Computed values

According to HSE06, YSc3In2N6 [P3m1] has a volume per atom of 12.2 A^3/atom.
At the BEEF-vdW level, Ca3Li2Al [P4/mmm] shows a formation energy per atom of -0.06 eV per atom.
At the r²SCAN level, In3BP4 [P-4m2] (remark: without LO-TO splitting) shows an ω_max(Γ) of 597 cm⁻¹.
At the PBEsol+SOC level, SnPtS3Te [P3m1] shows a N(E) within ~0.2 eV of EF of 0.282 states/eV per atom.